| crystal | case | method | remark | result |
|---|---|---|---|---|
| alpha-Al$_{2}$O$_{3}$ | O self-interstitial, charge +2, spin 1, about C1 symmetry | PBEsol on HSE06 geometries | a lower, rearranged state exists; the ground state is unsure | total spin population on the Al atoms 0.02 electrons; total spin population on the O atoms 1.98 electrons |
| wurtzite AlN | Cl atom occupying a N lattice site, charge +1, spin 1/2, about Cs symmetry | PBEsol on HSE06 geometries | - | total spin population on the Al atoms 0.62 electrons; total spin population on the Cl atoms 0.00 electrons; total spin population on the N atoms 0.38 electrons |